CdZn2STe2 in I-4m2, uniaxial strain ε = +3% along [001]
functional: GGA-PBEsol
E_strained − E_unstrained: 2.845 meV atom⁻¹
σ_uniaxial (tensile > 0): 1.187 GPa

Ba3PtO4 in I4/mmm, +0.5% biaxial strain in the (001) plane
functional: GGA-PBEsol
remark: without LO-TO splitting
highest phonon wavenumber at q = 0 (without LO–TO splitting): 614 cm^-1

CaLaN4 in C2
functional: LDA
density of electronic states g(E) within roughly 0.2 eV on either side of the Fermi level: 0.490 states/eV per atom

TaRu2Pt in C2/m
functional: AM05
theoretical VBM–CBM gap: 0.00 eV